Compound; Symmetry; Functional; Remark; Maximum zone-center phonon frequency (no LO-TO splitting) [cm-1]
HfPtZn₂; F4̄3m; DFT (r2SCAN); without LO-TO splitting; 176